Computed values

[DFT-r2SCAN] FeBe3 (Pm-3m, #221): volume per atom = 8.5 Å3/atom